Si–Si bond cleavage in the SiGe cluster model SiH(GeH3)2-SiH3 by HF2⁻ in aqueous solution, associative pathway, 3 additional explicit waters, etchant concentration 1 mol/L / LC-ωPBE-D3(BJ)/SMD//B3LYP-D4 (remark: this method missed its lab check) / Gibbs free energy of activation ΔG‡ at 25 °C for the greatest climb from the reactants or any previously reached minimum: 136.5 kJ mol⁻¹ / log10(k_Eyring/s⁻¹) per bond at 25 °C with 1 mol/L etchant: -11.1
the C11b MoSi2(110) / CsCl-type RhAl(110) junction, listed from the bottom up, matched at 8:11 surface cells, strained by up to 2.2%, each crystal's close-packed rows turned from the last one's by 13° / PBEsol + Landauer transport (remark: the same calculation in r2SCAN missed its lab check on sharp joins of pure metals; an idealized interface; sensitive to the cell, as the crystal has few channels) / specific resistance: 15.2 fΩ m² / average reflection probability for electrons incident from the lower MoSi2: 58.2 % / average reflection probability of electrons arriving from the overlying RhAl: 88.7 % / Landauer–Büttiker conductance per unit area: 0.04830 ×10¹⁵ S/m²
F atom transfer from adsorbed SiHF2 to the Si-terminated NbSi2(10-12) surface, leaving SiHF* / r2SCAN+rVV10//rev-vdW-DF2 (remark: the same calculation in rev-vdW-DF2 missed its lab check) / Ea from the adsorbed reactant: 0.38 eV
bilayer of GaSe-type Ga2SSe (Se-Ga-Ga-S from the bottom) on H-MoTe2 sliding from AbA BccB to AbA CaaC stacking, stacking notation starts at the bottom, capitals mark anions, common in-plane lattice imposed on the layers / rev-vdW-DF2 (remark: not checked against measurements) / cell parameter a: 3.603 angstrom / change in the electrostatic potential step (top vacuum minus bottom vacuum): 72.3 mV / 2D ferroelectric polarization (half the magnitude of the out-of-plane dipole change per area on switching): 0.320 pC/m
oxygen vacancy near the a-Al2O3/a-SiO2 interface, distance to interface 1 = 5.9 Å, in a-SiO2, Si coordination number 2 / HSE06 (remark: one site in one model) / net spin moment of the cell at charge -1: 1 Bohr magnetons / minimum silicon–silicon separation across the vacancy in the -1 charge state: 3.08 angstrom / largest atomic Hirshfeld spin population, on Si, charge state -1: 0.43 Bohr magnetons
a-In–Ga–Zn–O with cation ratio In:Ga:Zn = 4:2:3, O atom (neighbours Ga at 1.93 Å (which has 4 O), Zn at 1.94 Å (3 O), Zn at 2.00 Å (4 O), Zn at 2.16 Å (4 O); 2.61 Å from the defect) at an O vacancy (charge +2; the missing O was bonded to 2 In and 2 Zn; nearest metals Zn at 2.3 Å, In at 2.5 Å, Zn at 2.6 Å, In at 3.1 Å and In at 3.3 Å) / HSE06 ΔSCF on r2SCAN geometries (remark: not checked against measurements; a learned potential made the glass; without the cell's charged background, about 0.2 eV higher per unit of positive charge) / oxygen 1s core-level binding energy minus its mean value in the film without defects: 0.62 eV
reaction InHF2(g) + e⁻ → InHF⁺(g) + F⁻(g) + e⁻ / B2GP-PLYP-D3(BJ)//ωB97X-D3(BJ) (remark: not checked against measurements) / thermochemical threshold at 0 K: 9.07 eV
bare Cu(111), ordered monolayer of the carboxylic acid C12H24O2 (R-COOH → RCOO* + ½ H2, R = undecyl), 4.55 molecules per nm², 1 per cell / rev-vdW-DF2 (remark: not checked against measurements) / energy change per molecule on reaction of the gas with the uncoated surface (negative if energy is released): -1.46 eV / SAM formation energy per area vs the unfunctionalized surface and gas-phase precursor (favorable when negative): -6.7 eV/nm² / substrate work function before coating: 5.06 eV